Ga6NSb5 (space group Cm) by PBE+D3 -> volume 26.1 Å³/atom
trigonal In2GaSe3 (space group P-3m1, no. 164) by PBEsol -> density of states within about 0.2 eV of the Fermi level 0.388 states/eV per atom
tetragonal MgFe2O4 (magnesium ferrite) (space group I41/amd, no. 141), +2.4% (100) biaxial strain by PBEsol -> net magnetic moment 0.01 μB/atom; vs experiment: unstrained MgFe2O4 (spinel, Fd-3m): saturation moment per atom 0.157 μB
tetragonal Rb4HCl3 (space group P4/mmm, no. 123) by PBEsol -> hole mass (harmonic mean over directions) 1.828 m_e, shear modulus (Hill average) 8.46 GPa, Young's modulus (Hill average) 21.55 GPa, elastic constant C11 26.66 GPa, elastic constant C12 16.13 GPa
triclinic MgLa2CrO6 (space group P-1, no. 2) by PBE+U -> net magnetic moment 0.20 μB/atom
tetragonal Pb2FeNbO6 (space group P4/mmm, no. 123), -1.6% (001) biaxial strain by SCAN -> density of states within about 0.2 eV of the Fermi level 0.143 states/eV per atom, spin polarisation near the Fermi level -68.56 %, largest spin moment on one atom 4.012 μB; vs experiment: unstrained PbFe0.5Nb0.5O3 (alloy, rhombohedral perovskite, R3): ordered moment 2.55 μB (polycrystal, for Fe, 4.2 K, neutron diffraction)
hexagonal ordered K0.5Li0.5S (space group P63/mmc, no. 194) by LDA (remark: doubtful: it includes the strain energy of another functional's geometry) -> formation energy -1.01 eV/atom
monoclinic PtNi3GeSi3 (space group Pm, no. 6), +1% (001) biaxial strain by MACE-MPA-0 (machine-learned potential) -> energy relative to the unstrained cell 1.785 meV/atom, mean in-plane stress, positive in tension 2.115 GPa